Computed values

HSE gives the (110) surface of tetragonal Fe₃RhCo₂ in P4/mmm, tetragonal (4.0 Å film) a density of states within about 0.2 eV of the Fermi level of 0.307 states/eV per atom, a spin polarisation near the Fermi level of -14.95 % and a largest spin moment on one atom of 3.458 μB.

r²SCAN predicts that a neutral Br vacancy (site 2 of 4) in a sheet of Nb3Br8 (33-atom cell) (remark: doubtful) has a work function of 4.5 eV.

PET-MAD-S 1.6 (machine-learned potential) predicts that hexagonal Pd₃Au₃Ga₂ in P-62m, hexagonal has a formation energy of -0.4 eV/atom.

GGA-PBEsol gives Zr substituting for Hf in HfCuSn in P4/nmm (1 in 8) a density of states within about 0.4 eV of the Fermi level of 0.426 states/eV per atom.

HSE gives the (110) surface of half-Heusler LiMgN (3.5 Å film) an electron affinity of 1.9 eV.

r²SCAN gives orthorhombic Ag₃AuAl₂ in Amm2, orthorhombic a formation energy of -0.1 eV/atom.

LDA predicts that neutral tin on the silicon site (site 7 of 7) in triclinic Sn₈Si₇C in P1, triclinic (32-atom cell) has a density of states within about 0.4 eV of the Fermi level of 0.136 states/eV per atom.

HSE predicts that Mn substituting for Te in alpha-TeO2 in P41212 (1 in 16) (remark: doubtful: it includes the strain energy of another functional's geometry) has a substitution energy of -0.3 eV.

r²SCAN predicts that the (110) surface of tetragonal HfZr₂NbN₄ in P4/mmm, tetragonal (11.2 Å film) has a density of states within about 0.2 eV of the Fermi level of 0.326 states/eV per atom.

HSE predicts that trirutile Cr₂WO₆ (remark: not the ground state) has a largest spin moment on one atom of 2.595 μB. In the lab, Cr2WO6 (P42/mnm) shows an ordered moment of 2.14 μB (for Cr, 4.2 K).

PBEsol+DMFT gives a cobalt dopant on an iridium site in cubic CrFe₄Ir in F-43m, cubic (1 in 4) a largest lasting moment of a d shell in the paramagnet of 3.532 μB and a largest instantaneous moment of a d shell of 3.804 μB.

HSE12s predicts that the (100) surface of WV2O6 in P42/mnm (9.3 Å film) (remark: doubtful: the result may owe much to the strain of another method's geometry) has a computed band gap of 1.1 eV.

r²SCAN+rVV10 predicts that neutral silicon on the cobalt site (site 2 of 2) in orthorhombic RuCo₃Si₈ in Fmmm, orthorhombic (24-atom cell) has a density of states within about 0.4 eV of the Fermi level of 0.289 states/eV per atom.

r²SCAN+rVV10 predicts that neutral cobalt on the boron site (site 1 of 2) in tetragonal MgScCo₄B₄ in P4/mmm, tetragonal (40-atom cell, from the pure elements) has a formation energy of 2.3 eV.

GGA-PBEsol predicts that the (110) surface of tetragonal Fe₄Al₃Si in P4/mmm, tetragonal (7.9 Å film) has a magnetic moment of 0.5 μB/atom.

OFR2 predicts that triclinic BGe₁₁N₁₆ in P1, triclinic has a largest spin moment on one atom of 0.239 μB.

GGA-PBEsol predicts that the (10-10) surface of rhombohedral NiGaF₆ in R-3, rhombohedral (4.2 Å film) has a surface energy of 0.3 J/m2.

rev-vdW-DF2 predicts that the (001) surface of orthorhombic Ir₅Rh₄ in Immm, orthorhombic (17.1 Å film) has a density of states within about 0.2 eV of the Fermi level of 1.145 states/eV per atom.

HSE gives the (110) surface of tetragonal Ti₃Pt₅ in P4/mmm, tetragonal (4.7 Å film) a density of states within about 0.2 eV of the Fermi level of 0.441 states/eV per atom.

r²SCAN gives tetragonal Sc₅Si₃ in I4/mcm, tetragonal a volume of 19 Å³/atom.

PET-OMAD-S (machine-learned potential) predicts that tetragonal NaTlCl₄ in I4₁/a, tetragonal has a bulk modulus of 17 GPa.

r²SCAN predicts that monoclinic AgCdGaTeSe₂ in Cc, monoclinic (remark: doubtful: the gap is so narrow that the bands may be crossed or inverted) has a computed band gap of 0.1 eV.

GGA-PBEsol gives a neutral Cl vacancy in SrInClBr2 in P21/m (30-atom cell) a net spin moment of the cell of 1 μB.

PBEsol+DMFT gives NaCuZr2F11 in P-1 a largest lasting moment of a d shell in the paramagnet of 0.974 μB and a largest instantaneous moment of a d shell of 0.990 μB.